Computed values

crystal	space group	system	functional	remark	solution energy at the solubility limit [eV]	volume change [Å³ per solute atom]
B2 RuAl	Pm-3m	dilute Si solute	r2SCAN meta-GGA	it replaces Al	-0.02	-2.4